Compound & Space group & System & Functional & Remark & Result \\
\hline
beta-silicon nitride & - & C-H pair (C_Si–H_i), charge state +1 & r²SCAN & such values missed their lab check & initial-state Si 2p binding-energy shift from the perfect crystal (one atom 3.2 Å from the defect's centre) 0.97 eV; initial-state Si 2p binding-energy shift from the perfect crystal (one atom 3.3 Å from the defect's centre) 0.77 eV; initial-state Si 2p binding-energy shift from the perfect crystal (one atom 3.5 Å from the defect's centre) 0.70 eV \\
diamond cubic Si & Fd-3m & interstitial C next to interstitial H, charge +1 & r²SCAN & such values missed their lab check; one k-point can split like atoms by about 0.3 eV; the frozen core may make Si's shifts 10 to 20% too large & initial-state Si 2p binding-energy shift from the perfect crystal (one atom 2.0 Å from the defect's centre) 1.12 eV; initial-state Si 2p binding-energy shift from the perfect crystal (mean over 2 atoms 2.1 Å from the defect's centre) 0.71 eV; initial-state Si 2p binding-energy shift from the perfect crystal (mean over 2 atoms 2.9 Å from the defect's centre) 0.19 eV; initial-state Si 2p binding-energy shift from the perfect crystal (one atom 3.0 Å from the defect's centre) 0.34 eV; initial-state Si 2p binding-energy shift from the perfect crystal (one atom 3.1 Å from the defect's centre) 0.43 eV; initial-state Si 2p binding-energy shift from the perfect crystal (one atom 3.2 Å from the defect's centre) 0.21 eV \\